DFT results

| crystal | symmetry | system | method | result |
|---|---|---|---|---|
| PbK4F6 | R-3c | - | PBEsol | unit-cell parameter a 10.65 Å; c 13.06 Å |
| Ga2Al5N7 | C2/m | - | HSE12s | calculated direct band gap 4.873 eV |
| (110) CuLa3O6 surface | P2/m | 9.5-Å-thick slab | r²SCAN | E_surf 0.80 J/m^2 |
| TiAg2K2S4 | P1 | - | PBEsol | E_onset (α = 10 μm⁻¹) 1.957 eV; 589 nm reflectivity 25.45 %; RI at 589 nm 2.891; extinction coefficient k at 589 nm 0.611; RI at 193 nm 1.884; extinction coefficient k at 193 nm 1.286 |